{"formula": "triclinic PON3F2", "sg": "P-1, triclinic", "xc": "r2SCAN+rVV10", "nearest neighbours (N–N) [Å]": 1.12, "nearest neighbours (P–O) [Å]": 1.45, "nearest neighbours (P–F) [Å]": 1.53}
{"formula": "cubic Fr2GdAgCl6", "sg": "Fm-3m, cubic", "xc": "r2SCAN+rVV10", "nearest neighbours (Gd–Cl) [Å]": 2.65, "nearest neighbours (Ag–Cl) [Å]": 2.71, "nearest neighbours (Fr–Cl) [Å]": 3.79}
{"formula": "tetragonal YPt5Al", "sg": "P4/mmm, tetragonal", "xc": "r2SCAN", "nearest neighbours (Pt–Al) [Å]": 2.51, "nearest neighbours (Y–Pt) [Å]": 2.85}
{"formula": "tetragonal Nb14VW", "sg": "P4/mmm, tetragonal", "xc": "r2SCAN", "nearest neighbours (Nb–W) [Å]": 2.82, "nearest neighbours (Nb–Nb) [Å]": 2.83, "nearest neighbours (Nb–V) [Å]": 2.83}
{"formula": "tetragonal Sc2InSi2", "sg": "P4/mbm, tetragonal", "xc": "r2SCAN", "nearest neighbours (Si–Si) [Å]": 2.32, "nearest neighbours (In–Si) [Å]": 2.75, "nearest neighbours (Sc–Si) [Å]": 2.79}
{"formula": "orthorhombic MgInGaO4", "sg": "Imma, orthorhombic", "xc": "r2SCAN", "nearest neighbours (Ga–O) [Å]": 1.88, "nearest neighbours (Mg–O) [Å]": 2.09, "nearest neighbours (In–O) [Å]": 2.15}
{"formula": "NaSr3Sb2H", "sg": "Immm", "xc": "r2SCAN+rVV10", "nearest neighbours (Na–H) [Å]": 2.37, "nearest neighbours (Sr–H) [Å]": 2.46, "nearest neighbours (Sr–Sb) [Å]": 3.35}
{"formula": "WNiIr2", "sg": "I4/mmm", "xc": "r2SCAN", "nearest neighbours (Ni–Ir) [Å]": 2.67, "nearest neighbours (W–Ir) [Å]": 2.67}